Calculated properties

r2SCAN run on Re2W4NbTa2 (space group I4/mmm) finished: total magnetic moment per atom = 0.00 μ_B/atom